rev-vdW-DF2 predicts that Ti(CH2)(CH3) adsorbed on the Si-terminated TiSi(210) surface (b < c < a) has a shortest adsorbate-to-substrate Ti–Si bond distance of 2.43 angstrom, a d_min(Ti_ads-Ti_surf) of 2.71 angstrom, a shortest adsorbate-to-substrate C–Si bond distance of 2.04 angstrom, a shortest adsorbate-to-substrate C–Ti bond distance of 2.33 angstrom, a shortest adsorbate-to-substrate H–Ti bond distance of 2.11 angstrom and a max. Ti-C bond length (adsorbate) of 2.21 angstrom.

rev-vdW-DF2 predicts that Ti/C54-TiSi2(111) (Si-terminated, 8.8 preadsorbed Si/nm²) (A = 1.36 nm²) has a shortest adsorbate-to-substrate Ti–Si bond distance of 2.40 angstrom and a d_min(Ti_ads-Ti_surf) of 2.95 angstrom.